aqueous cleavage of the Si-N bond of Si(OSi(OH)3)(OH)2-NHSiH3 (a cluster model of nitride with silica on it) by OH⁻, 3 further explicit waters, etchant at 1 mol/L, associative path / ωB97M-V/C-PCM//B3LYP-D4 (remark: this method missed its lab check; the change with temperature is unreliable; ωB97M-V's Si-N barriers are far below those from measured etch rates) / log10 of the Eyring rate constant per bond (s⁻¹) at 80 °C and 1 M etchant 4.3
Ru(tmm) adsorbed on Al-terminated RuAl(100) precovered with 1.9 tmm per nm², 1.07 nm² cell, tmm: trimethylenemethane / rev-vdW-DF2 / d(Ru_ads–Al_surf), shortest 2.39 Å / shortest bond from adsorbate Ru to surface Ru 2.79 Å / length of the longest Ru-C bond within the adsorbed species 2.24 Å / C–C bond distance in the adsorbate 1.44 Å
isolated GaN(110) slab of 3 cation planes built from the B1 (Fm-3m) phase, bare / PBEsol on r²SCAN+rVV10 geometries (remark: not checked against measurements) / energy of the crystal that it was cut from relative to the bulk wurtzite (P63mc) phase 873.2 meV per cation
gaseous (CH2SiCl2)2, name: 1,1,3,3-tetrachloro-1,3-disilacyclobutane / ωB97M-V//ωB97X-D3(BJ) / vertical ionisation energy (VIE) 10.34 eV / adiabatic ionization energy (AIE) 9.73 eV / AEA 0.56 eV
α-cristobalite SiO₂(101) with a single-silanol density of 4.9 nm⁻², reaction O-H* + SiHCl3 → O-SiCl3* + H2 (first ligand exchange), 1.63 nm² cell / transition-state theory on rev-vdW-DF2//r²SCAN+rVV10 (remark: r2SCAN+rVV10 missed its lab check on barriers) / log_10 r for barrier crossing from the gas phase (r in s⁻¹ per unoccupied site, p = 1 Torr, T = 100 °C) -13.0 / log_10 r for barrier crossing from the gas phase (r in s⁻¹ per unoccupied site, p = 1 Torr, T = 200 °C) -10.1 / log_10 r for barrier crossing from the gas phase (r in s⁻¹ per unoccupied site, p = 1 Torr, T = 300 °C) -8.2 / log_10 r for barrier crossing from the gas phase (r in s⁻¹ per unoccupied site, p = 1 Torr, T = 400 °C) -6.8 / common logarithm of the rate coefficient in s⁻¹ for reaction from the adsorbed state at T = 100 °C -6.5 / common logarithm of the rate coefficient in s⁻¹ for reaction from the adsorbed state at T = 200 °C -2.6
Gd-doped polar orthorhombic Hf₀.₅Zr₀.₅O₂ (Pca2₁) with Gd on 6.25% of cation sites and charge-compensating vacancies on 1.56% of O sites, (111) film at +2% biaxial strain, one quasi-random Hf15Zr15Gd2O63 cell, single domain, axis 1 the long one and 3 along the polarization as counted from fluorite / r²SCAN+rVV10 (remark: not checked against measurements) / d33,f along the film normal -0.42 pm/V
MgO in Fm-3m, interstitial B / r²SCAN with HSE06 band edges (remark: a lower state may be missing) / E_ZPL (hole capture, initial charge 0) 4.43 eV / reorganisation energy λ for hole capture by a centre of charge 0 1.28 eV / ⟨ħω⟩ (h⁺ capture, initial q = 0) 115 meV / S (Huang–Rhys, lower bound) for h⁺ capture at q = 0 11.1 / classical barrier for nonradiative hole capture in charge state 0 1.93 eV / emission linewidth at 300 K for hole capture by the 0 charge state 0.92 eV
AlCl₃ on AlN(0001) with F:top-Al = 3:4, coverage 1.00 per nm², intact / ωB97M-V//r²SCAN+rVV10 (remark: not checked against measurements; partly dissociated, with a bond stretched by over 18%; the slab has an unscreened polarization field; at best metastable, as a reacted form is lower in r2SCAN+rVV10; a bond of the surface opens) / adsorption energy with respect to 1/2 Al₂Cl₆(g) -2.97 eV
pristine α-Al₂O₃(0001), ordered monolayer of the carboxylic acid C11H5F17O2 (R-COOH → RCOO* + H*, R = 1H,1H,2H,2H-perfluorodecyl, H* on a surface anion), 3.41 molecules per nm², 2 per cell / rev-vdW-DF2 (remark: this kind of calculation missed its lab check; such tilts were far too large; includes a rearrangement of the surface) / tail tilt ⟨θ⟩ from the surface normal 36 deg
appearance of H⁺ from gaseous GaHI under electron impact (co-products: GaI + 2 e⁻) / B2GP-PLYP-D3(BJ)//ωB97X-D3(BJ) (remark: not checked against measurements) / thermochemical threshold at 0 K 14.56 eV
gallium zinc oxide (amorphous, 1 Ga per 1 Zn), O atom (bonded to 3 Ga and 1 Zn; to 2 Ga and 1 Zn without the defect; 3.66 Å from the defect) at an O vacancy holding two H (charge +2; as one H on metal and a hydroxyl; the missing O was bonded to 2 Ga and 2 Zn; nearest metals Ga at 1.8 Å, Zn at 2.6 Å, Zn at 2.9 Å, Ga at 3.0 Å and Zn at 3.1 Å) / HSE06 on r²SCAN geometries (remark: such values missed their lab check; a learned potential made the glass) / ¹⁷O C_Q -4.35 MHz
reaction Ru(chd)(CO)3* → Ru(cyclo[CH2CHCHCHCHCH])(CO)3* + H* on Ru(0001), chd: 1,3-cyclohexadiene / r²SCAN+rVV10//rev-vdW-DF2 (remark: the same calculation in rev-vdW-DF2 missed its lab check) / transition-state energy relative to the adsorbed reactant 0.52 eV / transition-state energy relative to the gas-phase reactant -3.87 eV
epitaxial Rh strained to the in-plane lattice of Ta(110), 2 monolayers / r²SCAN+rVV10 / work function (WF) 5.00 eV / nearest-neighbour distance between first-layer atoms and substrate Ta atoms 2.61 Å / atoms-in-molecules (AIM) charge per atom of the first layer -0.45 e / magnitude of the topmost atomic layer's Hirshfeld magnetic moment per atom (spin only) 1.28 Bohr magnetons / top-layer d-band center, ε_d − E_F -1.59 eV
CH₃C adsorbed on the Ni/Si termination of NiSi(111) / optB88-vdW//rev-vdW-DF2 (remark: the same calculation in rev-vdW-DF2 missed its lab check) / formation energy ΔE_f with respect to gaseous CH₄ and H₂ 1.54 eV
carbon in Fd3̄m, substitutional Be impurity, charge -2, no free-carrier scattering, 1e20 defects/cm³ / r²SCAN + T-matrix and Boltzmann transport (remark: this method missed its lab check on dopants that give free carriers) / average inverse relaxation time for phonon-defect scattering at 4 THz (mass term only) 0.0026 ns⁻¹ / average inverse relaxation time for phonon-defect scattering at 6 THz (mass term only) 0.014 ns⁻¹ / average inverse relaxation time for phonon-defect scattering at 8 THz (mass term only) 0.044 ns⁻¹ / average inverse relaxation time for phonon-defect scattering at 12 THz (mass term only) 0.25 ns⁻¹ / average inverse relaxation time for phonon-defect scattering at 16 THz (mass term only) 1.2 ns⁻¹ / average inverse relaxation time for phonon-defect scattering at 24 THz (mass term only) 5.5 ns⁻¹
electron ionization of gaseous WF₂(OH) with neutral loss of WF₂ to leave OH⁺ and 2 free electrons / r²SCAN-D4//ωB97X-D3(BJ) (remark: not checked against measurements; a ground state's spin is unsure) / thermochemical threshold at 0 K 17.73 eV
Σ41 (338)[1-10] symmetric tilt grain boundary in bcc W / DFT (PBEsol) (remark: the same calculation in r2SCAN missed its lab check) / grain boundary energy 2.356 J/m2
gas-phase reaction BCl2(hfac) → BCl2 + hfac, hfac: hexafluoroacetylacetonato / a collision-limit estimate on r²SCAN-D4//PBE0-D3(BJ) (remark: not checked against measurements) / log10 of an upper bound on the high-pressure rate constant in s⁻¹ at 200 °C -35.3 / log10 of an upper bound on the high-pressure rate constant in s⁻¹ at 300 °C -25.4 / log10 of an upper bound on the high-pressure rate constant in s⁻¹ at 400 °C -18.5
amorphous oxide with a metal composition of In:Ga:Zn = 5:1:6, O atom (bonded to 4 Zn at 1.89 to 2.14 Å), defect-free, quenched sample 1 / DFT (r2SCAN) (remark: such values missed their lab check; a learned potential made the glass) / ¹⁷O C_Q -2.80 MHz / EFG tensor asymmetry 0.69
a-Ta₂O₅ with a surface OH coverage of 4.7 per nm², reaction O-[C4H12NSi]* + HfCl4 → O-HfCl3* + [C4H12NSi]Cl at a full inhibitor layer of bis(dimethylamino)dimethylsilane (bound by SiMe2(NMe2)2 + H* → SiC4H12N* + C2H7N; 3.1 per nm²), 1.27 nm² cell, gas at 10 Pa / transition-state theory on HSE06-D3(BJ)//r²SCAN+rVV10 (remark: not checked against measurements; one patch of a glass that a learned potential made; the slab has a lower form; with estimated vibrations) / log10[k(250 °C)/s⁻¹] for the adsorbed precursor state reacting -5.0
gas-phase dissociative electron attachment e⁻ + V(OMe)4 → V(OMe)3 + OCH3⁻ / r²SCAN-D4//ωB97X-D3(BJ) (remark: not checked against measurements) / thermochemical threshold at 0 K 2.34 eV
tetragonal P42/nmc Hf₀.₅Zr₀.₅O₂ with Ca and W substituting 6.25% and 6.25% of the cations, respectively, stress-free, one quasi-random Hf14Zr14Ca2W2O64 cell / hybrid DFT (HSE06) (remark: the same calculation in r2SCAN+rVV10 missed its lab check; the tetragonal cell is distorted, and is tetragonal only on average) / ⟨ε^S⟩, static relative permittivity 44.1 / minimum principal value of the static relative permittivity tensor at fixed strain 21.2 / ε_2^S (static, ε_1^S ≤ ε_2^S ≤ ε_3^S, principal values) 50.0 / largest principal static relative permittivity ε^S 61.0
Ir3Si in I4/mcm, r2SCAN structure / HSE06 + Boltzmann transport with a constant mean free path (remark: not checked against measurements) / transverse orbital magnetoresistance Δρ/ρ at Bλ = 100 T nm (averaged over three axes) 1.3 % / transverse orbital magnetoresistance Δρ/ρ at Bλ = 1000 T nm (averaged over three axes) 33 % / longitudinal Lorentz-force magnetoresistance Δρ/ρ_0 (three-axis mean, B × mean free path = 100 T nm) 0.54 % / longitudinal Lorentz-force magnetoresistance Δρ/ρ_0 (three-axis mean, B × mean free path = 1000 T nm) 15 %
SiOF⁺ + OH + 2e⁻ channel in electron ionization of gas-phase SiOF(OH) / r²SCAN-D4//ωB97X-D3(BJ) (remark: not checked against measurements) / thermochemical threshold at 0 K 15.33 eV
Y-doped polar orthorhombic HfO₂ (Pca2₁) with Y on 6.25% of cation sites and charge-compensating vacancies on 1.56% of O sites, (111) film at -2% biaxial strain, one quasi-random Hf30Y2O63 cell, single domain, axis 1 the long one and 3 along the polarization as counted from fluorite / DFT (r2SCAN) (remark: not checked against measurements) / piezoelectric modulus e33 -1.41 C m⁻² / piezoelectric modulus e31 -1.09 C m⁻² / piezoelectric modulus e32 -1.40 C m⁻² / piezoelectric modulus e15 -0.13 C m⁻² / piezoelectric modulus e24 0.69 C m⁻²
TiCl* dissociation to Ti* and Cl* on γ-TiAl(110) with Al termination / optB88-vdW//rev-vdW-DF2 (remark: the same calculation in rev-vdW-DF2 missed its lab check) / transition-state energy relative to the adsorbed reactant 0.96 eV
ZrO₂ (polar orthorhombic, No. 29) doped with Nb on 6.25% of cation sites and N on 3.12% of anion sites, stress-free, one quasi-random Zr30Nb2O62N2 cell / DFT-LDA (remark: not checked against measurements) / orientationally averaged ε_∞ 5.74
antipolar orthorhombic (Pbca) ZrO₂ doped with 6.25 cat.% Ti, clamped to the polar phase's (111) plane at -1% biaxial strain, in its own lowest orientation, one quasi-random Zr30Ti2O64 cell / HSE06 on r²SCAN+rVV10 geometries (remark: not checked against measurements) / computed VBM–CBM gap (counting any defect levels) 4.7 eV
breakdown of CCC already adsorbed on molybdenum (110) into C2* and adsorbed C / RPBE//rev-vdW-DF2 / transition-state energy relative to the adsorbed reactant 0.90 eV
iridium in Fm3̄m, isolated 1.09 nm thick (110) slab, 8 atomic layers, with 9.5 N atoms/nm² adsorbed in an ordered layer on the top face, 300 K, current along [1-10], by projection on atomic spheres / DFT (r2SCAN) (remark: the adsorbed layer is unstable against desorbing as molecules) / ballistic conductance fraction on the N adatoms 1.5 % / G_layer/G_total (ballistic, layer 1 from the top) 11.1 % / G_layer/G_total (ballistic, layer 2 from the top) 12.6 % / G_layer/G_total (ballistic, layer 3 from the top) 13.4 % / G_layer/G_total (ballistic, layer 4 from the top) 10.5 % / G_layer/G_total (ballistic, layer 5 from the top) 10.4 %
zinc and niobium co-doped zinc blende GaN, 25 at.% Zn and 12.5 at.% Nb on the cation sublattice, stress-free, one quasi-random Ga30Zn12Nb6N48 cell / DFT (r2SCAN) (remark: not checked against measurements) / energy relative to the wurtzite-type (B4) structure 42.0 meV per formula unit
CrB-type strontium monogermanide, r2SCAN structure, axes c < a < b / r²SCAN + Boltzmann transport with a constant mean free path (remark: this method missed its lab check; so anisotropic that a polycrystal's value can lie far from the mean) / low-field Hall coefficient R_0 for H ∥ a at T = 295 K -19.1 ×10⁻¹⁰ m³/C / low-field ordinary Hall constant at 295 K for a field applied along the b direction (positive if hole-like) 7.84 ×10⁻¹⁰ m³/C / low-field ordinary Hall coeff. (295 K, B ∥ c, n-type negative) -17.5 ×10⁻¹⁰ m³/C / ordinary R_H at 295 K (low-field limit, directional average, negative if electron-like) -9.59 ×10⁻¹⁰ m³/C